Formula & Space group & Theory & Formation energy from the elements [eV atom⁻¹] \\
\hline
Mo$_3$Ni & Pm-3n & PET-OMat-S (machine-learned potential) & 0.0 \\
BaSiCl$_5$F & I4mm & AM05 & -1.9 \\